First-principles data

DFT-r2SCAN run on zincblende GeSi, selenium dopant on a germanium site finished: unpaired electron count at charge +2 = 0.0, unpaired electron count at charge +1 = 1, unpaired electron count at charge 0 = 0.0, local magnetic moment on the Se atom in charge state +1, within its PAW sphere = 0.06 μB
LDA on r²SCAN+rVV10 geometries run on freestanding ZrO₂ membrane with (110) faces and 8 cation layers, derived from the polar oIII polymorph (Pca2_1), polar axis c, with 1 × (O replaced by 2 F) on each face per 37 Å² cell (remark: not checked against measurements) finished: E_surf (mean of both faces, relative to the crystal and free HF and H2O at 0 K) = 0.42 J/m^2, relative energy ΔE with the bulk m-phase (P21/c) and isolated HF and H₂O at 0 K as reference states = 161.8 meV per cation, bulk energy difference ΔE, parent phase minus monoclinic (P21/c) phase = 40.1 meV per cation, energy of the exchange reaction between the bare film and HF, evolving H₂O, per O replaced by 2 F (negative if exothermic) = -3.023 eV, absolute vacuum-level difference between the two surfaces = 0.00 eV
PBEsol on r²SCAN+rVV10 geometries run on freestanding (100)-oriented tetragonal HfO₂ (P42/nmc) thin film with a thickness of 8 cation layers, indexed on a 3.6 × 3.6 × 5.2 Å cell, bare (remark: not checked against measurements; the film left that phase as it relaxed, and what it became depends on the search) finished: slab energy in excess of the bulk crystal divided by the total area of both surfaces = 1.230 J/m^2, excess energy over the monoclinic bulk crystal (space group P21/c) = 487.6 meV per cation, absolute vacuum-level difference between the two surfaces = 0.00 eV
DD-PBE0 on HSE06 geometries run on Si, defect pair of substitutional boron and interstitial chromium, charge +1, spin 2, about Cs symmetry, nucleus: Si with 4 Si at 2.35 to 2.46 Å and 1 Cr at 2.47 Å, 2.47 Å from the atom with the most spin, mean of 2 alike finished: N↑ − N↓ in the atom's Voronoi cell = 0.076 electrons
optB88-vdW//r²SCAN+rVV10 run on a-SiO₂ slab with 4.1 surface OH per nm², tris(dimethylamino)silane adsorbed on a full inhibitor layer of (dimethylamino)trimethylsilane (bound by SiMe3(NMe2) + H* → SiC3H9* + C2H7N; 2.8 per nm²), less one molecule per cell,, 1.45 nm² cell (remark: not checked against measurements; one patch of a glass that a learned potential made; the slab has a lower form) finished: E_ads of the molecule (negative = bound) = -0.98 eV
r²SCAN-D4//PBE0-D3(BJ) run on gas-phase reaction MoF3 → MoF2 + F finished: bond dissociation energy at 298 K (as an enthalpy) = 530.9 kJ mol⁻¹
PBE0-D3(BJ)/SMD//B3LYP-D4 run on Si–Si bond cleavage by water in the Si cluster model Si(OH)₃-SiH₃ in the aqueous phase, 2 further explicit waters, in pure water, associative path (remark: this method missed its lab check; in ωB97M-V/SMD it lies below a neighboring minimum, so is no barrier from that side) finished: first transition-state Gibbs energy referenced to infinitely separated reactants (silicon–oxygen bond formation and 2 hydrogen transfers, 25 °C) = 87.3 kJ mol⁻¹, free energy of the hydrogen-transfer transition state TS2 with respect to the isolated reactants at 25 °C = 85.0 kJ mol⁻¹, G_rel of the 4th TS (H transfer, 25 °C, zero at separated reactants) = 78.6 kJ mol⁻¹
HSE06 on r²SCAN geometries run on a-In–Ga–Zn–O with cation ratio In:Ga:Zn = 1:1:4, Zn atom (neighbours O at 1.98, 2.08, 2.09 and 2.16 Å; nearest metal Zn at 2.75 Å; 1.79 Å from the defect) at an O vacancy (charge +1; the missing O was bonded to 2 Ga and 1 Zn; nearest metals Ga at 1.6 Å, Zn at 1.8 Å, Ga at 2.0 Å, Ga at 3.3 Å and Ga at 3.4 Å) (remark: a learned potential made the glass; it may ionize in a larger cell; this form is never the stable one in HSE06) finished: spin-up minus spin-down s-electron count in the atomic PAW sphere = 0.023 electrons, p-projected spin density integrated over the atomic PAW sphere = 0.019 electrons, local d spin magnetization in the PAW sphere = 0.015 electrons
DFT-r2SCAN run on peroxide O-O bond arising from self-trapping of holes (net charge +2) in amorphous In-Ga-Zn-O with [In]:[Ga]:[Zn] = 3:1:2, on atoms within a few Å of an O site at the top of the valence band, originally bonded to Ga at 1.86 Å, Zn at 1.98 Å, Zn at 2.16 Å, In at 2.21 Å (remark: a learned potential made the glass; not checked against measurements, and a related check on crystals missed; a single hole may be bound too weakly; one site in one model; the holes would rather be in the valence band) finished: effective U parameter (correlation energy) = 0.06 eV
RPBE + transition-state theory with r²SCAN vibrations run on Si₂Ti (Fddd), 0.2 at.% excess Si, with a the shortest axis and c the longest (remark: the same calculation in r2SCAN missed its lab check on diffusion in compounds; leaves out a mechanism that could be faster; a lower path may exist) finished: activation energy for net-transport (not tracer) diffusion of Ti along the b axis at 300 °C = 4.00 eV, log10 of the mass-transport (non-tracer) diffusion coefficient of Ti along the b axis in cm²/s at 100 °C = -56.1, log10 of the mass-transport (non-tracer) diffusion coefficient of Ti along the b axis in cm²/s at 300 °C = -37.2, log10 of the mass-transport (non-tracer) diffusion coefficient of Ti along the b axis in cm²/s at 400 °C = -32.0
B3LYP-D4/C-PCM with no outer waters run on aqueous [CrF(OH)2(H2O)3], octahedral, quartet finished: maximum harmonic frequency ω_max = 3821 cm-1
DFT-HSE06 run on β-Ga2O3 (C2/m), Pt on Ga's site, in its lowest form at each charge (remark: not checked against measurements) finished: relaxation volume in charge state -1 with the Fermi level at the valence band maximum = 9.3 Å³, relaxation volume at charge -1, Fermi level at the bottom of the conduction band = 1.9 Å³, dE_f/dε_∥ ((001) biaxial strain, tension positive, charge state -1, EF = E_VBM) = -166 meV/%, strain derivative of the defect formation energy under uniaxial tension along [100], charge state -1, Fermi level at the VBM = 6 meV/%
PBE0-D3(BJ)//ωB97X-D3(BJ) run on gas-phase dissociative ionization e⁻ + GeCl4(PMe3) → GeCl3(PMe3) + Cl⁺ + 2 e⁻ (remark: not checked against measurements) finished: 0 K thermochemical threshold energy = 16.13 eV
r²SCAN + a Boltzmann size-effect model run on Si₂Zr (Cmcm), averaged over orientations, single crystal with fully diffuse surfaces (remark: not checked against measurements; its bulk resistivity comes from a calculation that missed its lab check) finished: resistivity at 295 K for a film thickness of 5 nm = 46.6 μΩ-cm, resistivity at 295 K for a film thickness of 10 nm = 33.9 μΩ-cm, resistivity at 295 K for a film thickness of 20 nm = 26.9 μΩ-cm, resistivity at 295 K for a film thickness of 50 nm = 22.6 μΩ-cm
transition-state theory on rev-vdW-DF2//r²SCAN+rVV10 run on bare Ru(0001), reaction [C2H3O2]* + Hf(NMe2)4 → NMe2* + [C2H3O2]Hf(NMe2)3* (Hf(NMe2)4 = tetrakis(dimethylamido)hafnium) at a full inhibitor layer of acetic acid (bound by AcOH → C2H3O2* + ½ H2; 7.6 per nm²), 1.57 nm² cell, gas at 10 Pa (remark: not checked against measurements; from a constrained structure, not a true saddle; its electronic state is in doubt; with estimated vibrations) finished: lg(k/s⁻¹) for the reaction starting from the adsorbed state, 250 °C = -40.7
HSE06 at r²SCAN's lattice run on hafnon (HfO₄Si), defect pair of a titanium dopant on a hafnium site and interstitial hydrogen, charge +1, C1 symmetry, local vibrational mode: the 2nd highest of 4, a bend or wag of H across its bond to O (remark: may lie within the host's longitudinal optical band) finished: ω_harm = 1184 cm-1